formula, system, method, remark, ionization potential (IP) [eV]
ordered In0.5Ga0.5S, "freestanding sheet, bilayer, one layer rotated by 180°, S directly above Ga", PBE+D3(BJ), doubtful, 5.70
ordered In0.5Ga0.5S0.5Se0.5, "freestanding sheet, bilayer, one layer rotated by 180°, Se directly above Ga", DFT (LDA), -, 5.88
Se2SnZn, "freestanding sheet, bilayer, parallel stacking, Se over Se", PBE+D3(BJ), doubtful, 6.15
SnS2, "sheet, two layers, turned 180°, S over a deeper S", PBE+D3(BJ), -, 6.70
SSeSi, "freestanding sheet, bilayer, one layer rotated by 180°, Se directly above Si", PBE+D3(BJ), doubtful, 5.87
gallium monoselenide, "freestanding sheet, 180°-twisted bilayer with Se in the hollow position", DFT-HSE06, -, 5.91
BiSbSeTe2, freestanding sheet, r2SCAN+rVV10, doubtful, 5.28
Sb2SeTe2, freestanding sheet, HSE06@PBE, doubtful, 5.51
germanium(IV) selenide, "freestanding sheet, untwisted bilayer, Se over a subsurface Se site of the other layer", r2SCAN+D3(BJ), -, 5.86
tungsten(IV) selenide, "freestanding sheet, 180°-twisted bilayer with Se in the hollow position", r2SCAN+rVV10, -, 5.27
molybdenum(IV) telluride, freestanding sheet, PBE+D3(BJ), -, 4.83
BiSbSe3, "freestanding sheet, untwisted bilayer, Se over a subsurface Se site of the other layer", DFT-r2SCAN, doubtful, 5.60
WSeTe, sheet, HSE06@PBE, doubtful, 4.77
Bi2SSe2, "freestanding sheet, bilayer, parallel stacking, Se over Se", PBEsol+D3(BJ), -, 5.58
BiSSbTe2, "freestanding sheet, bilayer, 180° twist, Te on top of Te", r2SCAN+D3(BJ), doubtful, 6.20
Bi2SeTe2, freestanding sheet, vdW-DF-cx, -, 5.45
moly disulfide, "freestanding sheet, bilayer, one layer rotated by 180°, S directly above Mo", r2SCAN+rVV10, -, 5.63
Bi2PbTe4, freestanding sheet, r2SCAN+rVV10, -, 5.63
AlCdInS4, "freestanding sheet, bilayer, 180° twist, S on top of S", PBE+D3(BJ), doubtful, 5.05
Tl2O, sheet, HSE06@PBE, -, 5.31
SbScTe3, "freestanding sheet, bilayer, parallel stacking, Te over Sb", DFT-HSE06, "doubtful: the step to a band edge, which was taken from another method's bands, may not hold here", 3.65
gallium monotelluride, "freestanding sheet, bilayer, one layer rotated by 180°, Te directly above Ga", PBE+D3(BJ), -, 4.88
tungsten(IV) sulfide, freestanding sheet, DFT-HSE06, -, 6.21
InTe, "sheet, two layers, parallel, Te over a hollow", DFT-r2SCAN, doubtful, 5.21
AsBrZn2, freestanding sheet, r2SCAN+rVV10, doubtful, 4.41
CoCl2, sheet, DFT-PBEsol, -, 5.75
BiSbSnTe4, "freestanding sheet, bilayer, one layer rotated by 180°, Te directly above Bi", rVV10, doubtful, 5.12
InSScTe2, freestanding sheet, DFT-r2SCAN, doubtful, 5.16
cadmium dichloride, "freestanding sheet, bilayer, one layer rotated by 180°, Cl directly above Cd", rev-vdW-DF2, -, 8.11
indium(II) sulfide, freestanding sheet, PBE+D3(BJ), -, 6.42
BiSbTe3, "sheet, two layers, parallel, Te over Te", DFT (LDA), -, 5.16
platinum disulphide, "freestanding sheet, bilayer, parallel stacking, S over Pt", DFT-r2SCAN, -, 6.14